Sc2CuGa2 (C2/m), (010) surface, 4.1 Å film; HSE06 hybrid DFT; calculated band gap: 0.00 eV